DFT results

r²SCAN+rVV10 run on Na2NpCl6 in P4_2/mnm, no. 136 finished: effective valence band density of states (300 K) = 1.5e+21 per cm³, ΔE to next VB (same spin) = 0.00 eV, magnitude of the VBM offset between spin channels = 0.83 eV
r²SCAN+rVV10 run on Cu(C2SO4F3)2·4H2O in P-1, no. 2 finished: effective valence band density of states (300 K) = 7.7e+20 per cm³, ΔE to next VB (same spin) = 0.76 eV, magnitude of the VBM offset between spin channels = 0.24 eV
r²SCAN+U run on Ca2MnSbO6 in P-1, no. 2 finished: effective valence band density of states (300 K) = 2.3e+19 per cm³, ΔE to next VB (same spin) = 0.24 eV, magnitude of the VBM offset between spin channels = 1.23 eV
r2SCAN run on Yb3O4Br in Cmcm, no. 63 finished: effective valence band density of states (300 K) = 1.8e+20 per cm³, ΔE to next VB (same spin) = 0.00 eV, magnitude of the VBM offset between spin channels = 0.50 eV
r²SCAN+U run on BaMn(SO4)2 in P321, no. 150 finished: effective valence band density of states (300 K) = 1.7e+21 per cm³, ΔE to next VB (same spin) = 0.00 eV, magnitude of the VBM offset between spin channels = 0.90 eV
r²SCAN+rVV10 run on Cs3CeU2Te6 in C2/m finished: effective valence band density of states (300 K) = 1e+21 per cm³, ΔE to next VB (same spin) = 0.00 eV, magnitude of the VBM offset between spin channels = 1.45 eV
r2SCAN run on KNaCmF6 in P-3, no. 147 finished: effective valence band density of states (300 K) = 7e+20 per cm³, ΔE to next VB (same spin) = 0.00 eV, magnitude of the VBM offset between spin channels = 0.68 eV
r2SCAN run on Na3ScNp2S6 in C2/m, no. 12 finished: effective valence band density of states (300 K) = 5.6e+19 per cm³, ΔE to next VB (same spin) = 0.00 eV, magnitude of the VBM offset between spin channels = 2.11 eV
r²SCAN+U run on SrMn2F6 in P-31m, no. 162 finished: effective valence band density of states (300 K) = 6e+20 per cm³, ΔE to next VB (same spin) = 0.00 eV
r²SCAN+U run on LiMgCrF6 in P-31c, no. 163 finished: effective valence band density of states (300 K) = 2.7e+21 per cm³, ΔE to next VB (same spin) = 0.00 eV, magnitude of the VBM offset between spin channels = 2.03 eV
r2SCAN run on TlCr3S5 in C2/m finished: effective valence band density of states (300 K) = 2e+19 per cm³, ΔE to next VB (same spin) = 0.40 eV, magnitude of the VBM offset between spin channels = 0.44 eV
r²SCAN+rVV10 run on C6H8Cl2CuN4 in P-1 finished: effective valence band density of states (300 K) = 2.8e+20 per cm³, ΔE to next VB (same spin) = 0.00 eV, magnitude of the VBM offset between spin channels = 0.11 eV
r²SCAN+U run on Ni3Sn2V(PO4)6 in R3 finished: effective valence band density of states (300 K) = 1.5e+21 per cm³, ΔE to next VB (same spin) = 0.14 eV, magnitude of the VBM offset between spin channels = 0.13 eV
r²SCAN+U run on KCoFe(PO4)2 in P21/c finished: effective valence band density of states (300 K) = 6.4e+20 per cm³, ΔE to next VB (same spin) = 0.00 eV, magnitude of the VBM offset between spin channels = 0.31 eV
r2SCAN run on Na3Eu(CO3)3 in Ama2, no. 40 finished: effective valence band density of states (300 K) = 1.8e+20 per cm³, ΔE to next VB (same spin) = 0.03 eV, magnitude of the VBM offset between spin channels = 0.36 eV
r2SCAN run on KCrS2 in R-3m finished: effective valence band density of states (300 K) = 3.4e+20 per cm³, ΔE to next VB (same spin) = 0.00 eV, magnitude of the VBM offset between spin channels = 0.17 eV
r²SCAN+rVV10 run on NbSeI in R3m, no. 160 finished: effective valence band density of states (300 K) = 1e+21 per cm³, ΔE to next VB (same spin) = 0.00 eV, magnitude of the VBM offset between spin channels = 0.22 eV
r²SCAN+rVV10 run on InNpSnCl6 in P-31c, no. 163 finished: effective valence band density of states (300 K) = 1e+21 per cm³, ΔE to next VB (same spin) = 0.00 eV, magnitude of the VBM offset between spin channels = 0.90 eV
r²SCAN+U run on ZnCrAsO6 in P4_2nm, no. 102 finished: effective valence band density of states (300 K) = 2.4e+19 per cm³, ΔE to next VB (same spin) = 0.41 eV, magnitude of the VBM offset between spin channels = 0.31 eV
r²SCAN+rVV10 run on Fr2NaGdBr6 in Fm-3m, no. 225 finished: effective valence band density of states (300 K) = 4.7e+20 per cm³, ΔE to next VB (same spin) = 0.00 eV, magnitude of the VBM offset between spin channels = 0.00 eV
r²SCAN+rVV10 run on Rb2AcPuS4 in P2/m finished: effective valence band density of states (300 K) = 1.2e+20 per cm³, ΔE to next VB (same spin) = 0.00 eV, magnitude of the VBM offset between spin channels = 1.58 eV
r2SCAN run on K2PuO4(O2) in C2/m finished: effective valence band density of states (300 K) = 2.5e+20 per cm³, ΔE to next VB (same spin) = 0.50 eV, magnitude of the VBM offset between spin channels = 0.20 eV
r²SCAN+rVV10 run on K3Gd3P4S16 in C2/c, no. 15 finished: effective valence band density of states (300 K) = 2.8e+20 per cm³, ΔE to next VB (same spin) = 0.00 eV, magnitude of the VBM offset between spin channels = 0.04 eV
r²SCAN+U run on pyrochlore Mn2In2O7 finished: effective valence band density of states (300 K) = 1.4e+21 per cm³, ΔE to next VB (same spin) = 0.00 eV, magnitude of the VBM offset between spin channels = 0.00 eV